We ran LAK on NbOsTe4 (space group Pmn21, no. 31) (r2SCAN-relaxed structure, a < b < c) (remark: without dispersion, so weakly bound layers or chains may lie too far apart) and found that its Fermi velocity averaged over the Fermi surface is 3.01 ×10⁵ m/s.

When the aqueous cleavage of the Si-O bond of Si(OH)3-OSiH3 (a cluster model of SiO2) by water (3 further explicit waters, in pure water, associative path) is calculated with ωB97M-V/C-PCM//B3LYP-D4 (remark: this method missed its lab check), the ΔG of the reactant complex vs. separated reactants (25 °C) is 8.9 kJ mol⁻¹, the ΔG for forming the first intermediate, an adduct, from the separate reactants at 25 °C is 59.1 kJ mol⁻¹, the ΔG of the second intermediate vs. separated reactants (adduct, 25 °C) is 92.6 kJ mol⁻¹, the G_rel of the 3rd intermediate (adduct, T = 25 °C, zero at isolated reactants) is 74.7 kJ mol⁻¹, the Gibbs free energy of the fourth transition state (Si-O bond cleavage) relative to the separated reactants at 25 °C is 75.4 kJ mol⁻¹ and the G_rel of the product complex (25 °C, reference: infinitely separated reactants) is 28.7 kJ mol⁻¹.

We ran HISS on vacant O site in amorphous InGaZnO4 (3 K/ps quench) (structure 8, 168 atoms per cell, EF = EC, μ = ½E(O2)) (remark: a learned potential made the glass; not checked against measurements; corrected for the glass's own relaxation) and found that its lowest defect formation energy over all sites, charge state +2 is 3.05 eV.

We ran r2SCAN + spin-orbit coupling + Boltzmann transport with a constant mean free path on Co2Si-type dinickel germanide (relaxed using the r2SCAN functional, b the shortest axis and c the longest) (remark: not checked against measurements) and found that its Δρ⊥/ρ0 (orbital, averaged over three axes, Bλ = 100 T·nm) is 1.7 %, its Δρ⊥/ρ0 (orbital, averaged over three axes, Bλ = 1000 T·nm) is 34 %, its orbital LMR at B × MFP = 100 T nm (mean of three axes) is 0.66 % and its orbital LMR at B × MFP = 1000 T nm (mean of three axes) is 11 %.

We ran rev-vdW-DF2 on *CH3CH(CH3)CH(CH3)CH3 → *CH3CH(CH3)C(CH3)CH3 + *H over Ru(0001) (remark: not checked against measurements) and found that its energy of reaction with all species adsorbed separately is 0.07 eV.

We ran scalar-relativistic PBE0 on the Cl–Fe pair (neutral atoms, isolated) (lowest potential curve found, separated-atom asymptote set to zero) (remark: not checked against measurements) and found that its two-body interaction energy at 0.5 Å separation is 861.2 eV, its two-body interaction energy at 0.6 Å separation is 499.2 eV, its two-body interaction energy at 0.7 Å separation is 283.5 eV, its two-body interaction energy at 0.8 Å separation is 160.6 eV, its two-body interaction energy at 0.9 Å separation is 95.82 eV and its two-body interaction energy at 1 Å separation is 60.42 eV.

When interstitial Zn in rutile titanium dioxide (each chemical potential set to the energy per atom of the pure element) is calculated with r2SCAN with HSE06 band edges (remark: a lower state may be missing; not checked against measurements), the defect formation energy with EF halfway between the VBM and CBM is -0.85 eV and the thermodynamically stable charge state at EF = E_VBM + Eg/2 is 2 e.

We ran r2SCAN+rVV10 on the band of the Hf-N stretch of NH2 bonded to Hf and N (mixed with the skeletal bend at NH bonded to Hf and N; one mode per cell) at the reacting site after the step O-HfCl3* + N2H4 → O-HfCl2(NHNH2)* + HCl (earlier: HfCl4 binds at O-H and loses Cl as HCl) on α-cristobalite SiO2(101) with a single-silanol density of 4.9 nm⁻² (lateral cell size 1.6 nm²) (remark: such values missed their lab check in r2SCAN+rVV10; the product may have lower forms; less sure, as it couples to atoms that were held) and found that its wave number (harmonic) is 353 1/cm and its ω_harm (D in place of H) is 332 1/cm.